{"formula": "rock-salt InTe", "case": "(111) in-plane biaxial strain of +2.4%, no out-of-plane cell relaxation", "xc": "r²SCAN", "lowest optical phonon at the zone centre (negative if imaginary) [cm⁻¹]": 64.98}
{"formula": "kotulskite (PdTe)", "sg": "P63/mmc", "xc": "LDA", "lowest optical phonon at the zone centre (negative if imaginary) [cm⁻¹]": 76.14}
{"formula": "LuSbBr6", "sg": "No. 5", "xc": "r2SCAN+D3(BJ)", "lowest optical phonon at the zone centre (negative if imaginary) [cm⁻¹]": 36.71}
{"formula": "LiZnGe", "sg": "No. 216", "xc": "vdW-DF3-opt1", "lowest optical phonon at the zone centre (negative if imaginary) [cm⁻¹]": 102.2}
{"formula": "NbRhGe", "sg": "F-43m", "xc": "GGA-PBEsol", "lowest optical phonon at the zone centre (negative if imaginary) [cm⁻¹]": 202.9, "birefringence (extraordinary less ordinary index)": 0.000}
{"formula": "A15 V3Pt", "sg": "No. 223", "case": "+1.6% biaxial strain parallel to (001)", "xc": "r²SCAN", "lowest optical phonon at the zone centre (negative if imaginary) [cm⁻¹]": 87.28}
{"formula": "CaIrRuSi2", "sg": "No. 119", "xc": "r²SCAN", "lowest optical phonon at the zone centre (negative if imaginary) [cm⁻¹]": 162.3}
{"formula": "RuIr7", "sg": "Fm-3m", "xc": "r²SCAN", "lowest optical phonon at the zone centre (negative if imaginary) [cm⁻¹]": 108.9}